{"formula": "Pca2_1 HfO₂ (011) slab in vacuum (8 cation layers)", "case": "polar axis c, with 1 H2O taken up on each face per 37 Å² cell", "xc": "r²SCAN+rVV10", "remark": "not checked against measurements", "average net cation charge from Bader analysis in cation layer 1, counted from the face with positive bound charge [e]": 2.61, "average net cation charge from Bader analysis in cation layer 2, counted from the face with positive bound charge [e]": 2.66, "average net cation charge from Bader analysis in cation layer 3, counted from the face with positive bound charge [e]": 2.65, "average net cation charge from Bader analysis in cation layer 4, counted from the face with positive bound charge [e]": 2.66, "average net cation charge from Bader analysis in cation layer 5, counted from the face with positive bound charge [e]": 2.66, "average net cation charge from Bader analysis in cation layer 6, counted from the face with positive bound charge [e]": 2.66}
{"formula": "a free-standing (110) film of 13 cation layers cut from anatase (I41/amd) TiO2", "case": "bare", "xc": "r²SCAN+rVV10", "remark": "not checked against measurements", "layer-averaged cation Bader charge (cation layer 1 from the surface, mean of top and bottom) [e]": 2.21, "layer-averaged cation Bader charge (cation layer 2 from the surface, mean of top and bottom) [e]": 2.28, "layer-averaged cation Bader charge (cation layer 3 from the surface, mean of top and bottom) [e]": 2.35, "layer-averaged cation Bader charge (cation layer 4 from the surface, mean of top and bottom) [e]": 2.35, "layer-averaged cation Bader charge (cation layer 5 from the surface, mean of top and bottom) [e]": 2.36, "layer-averaged cation Bader charge (cation layer 6 from the surface, mean of top and bottom) [e]": 2.35}
{"formula": "a free-standing (100) film of 2 cation layers cut from monoclinic (P21/c) Hf0.5Zr0.5O2", "case": "Hf and Zr in alternate planes, bare", "xc": "r²SCAN+rVV10", "remark": "not checked against measurements", "layer-averaged cation Bader charge (cation layer 1 from the surface, mean of top and bottom) [e]": 2.56}
{"formula": "free-standing (112) slab of tetragonal (P42/nmc) ZrO₂ with 7 cation layers", "case": "indexed on a 3.6 × 3.6 × 5.2 Å cell, bare", "xc": "r²SCAN+rVV10", "remark": "not checked against measurements", "layer-averaged cation Bader charge (cation layer 1 from the surface, mean of top and bottom) [e]": 2.60, "layer-averaged cation Bader charge (cation layer 2 from the surface, mean of top and bottom) [e]": 2.66, "layer-averaged cation Bader charge (cation layer 3 from the surface, mean of top and bottom) [e]": 2.70, "layer-averaged cation Bader charge (cation layer 4 from the surface, mean of top and bottom) [e]": 2.68}
{"formula": "substrate-free alpha-Al₂O₃ film (R3̄c corundum) with (011̄2) orientation and 8 layers of cations", "case": "indexed on a 4.8 × 4.8 × 13.0 Å cell, at +2% biaxial strain, bare", "xc": "r²SCAN+rVV10", "remark": "not checked against measurements", "layer-averaged cation Bader charge (cation layer 1 from the surface, mean of top and bottom) [e]": 2.50, "layer-averaged cation Bader charge (cation layer 2 from the surface, mean of top and bottom) [e]": 2.51, "layer-averaged cation Bader charge (cation layer 3 from the surface, mean of top and bottom) [e]": 2.52, "layer-averaged cation Bader charge (cation layer 4 from the surface, mean of top and bottom) [e]": 2.52}
{"formula": "unsupported (110) thin film of fluorite-structured CeO₂ (Fm-3m) with 8 cation layers", "case": "with 1 H2O taken up on each face per 42 Å² cell", "xc": "r²SCAN+rVV10", "remark": "not checked against measurements; sensitive to the arrangement of H", "average cation Bader charge in cation layer 1 (counted from the surface with the higher vacuum level) [e]": 2.37, "average cation Bader charge in cation layer 2 (counted from the surface with the higher vacuum level) [e]": 2.38, "average cation Bader charge in cation layer 3 (counted from the surface with the higher vacuum level) [e]": 2.38, "average cation Bader charge in cation layer 4 (counted from the surface with the higher vacuum level) [e]": 2.38, "average cation Bader charge in cation layer 5 (counted from the surface with the higher vacuum level) [e]": 2.38, "average cation Bader charge in cation layer 6 (counted from the surface with the higher vacuum level) [e]": 2.38}